{"compound": "product complex of the gas-phase reaction Ti(N(CH3)2)4 + SiH3NHSiH3 → Ti(N(SiH3)2)(N(CH3)2)3 + HN(CH3)2", "system": "singlet; second reactant: a molecular model of an imide bridge; surface modeled: silicon nitride", "method": "ωB97M-V//ωB97X-D3(BJ)", "remark": "not checked against measurements", "298 K enthalpy referenced to the isolated reactants [kJ/mol]": -63.5}